Calculated properties

At the r2SCAN+rVV10 level, HfCp(NMe2)3 adsorbed on chlorinated rutile TiO2(110), with 2.6 terminal Cl and 2.6 bridging Cl per nm² (molecular adsorption, coverage 0.87 nm⁻²) (remark: the gap nearly closes, so it's sensitive to the cell and method) shows a shortest nonbonded distance from adsorbate H to surface Ti of 2.85 Å, a largest change in Hf-N bond length on adsorption of 0.035 Å, a largest change in Hf-C bond length on adsorption of -0.032 Å and a largest change in C-N bond length on adsorption of -0.014 Å.